DFT (r2SCAN) gives substitutional indium on the silicon site (InSi) in 4H-silicon carbide (P63mc) (4H host, defect with net charge -1 on the hexagonal silicon lattice site) an In-C bond length (4 nearest C atoms) of 2.12 Å and a radial force constant k_r between In and each of its 4 nearest C neighbours of 10.7 eV/Å². DFT (r2SCAN) predicts that In on C's site in C (Fd-3m) (charge -1) has an In-C bond length (4 nearest C atoms) of 1.90 Å and a radial force constant k_r between In and each of its 4 nearest C neighbours of 29.3 eV/Å².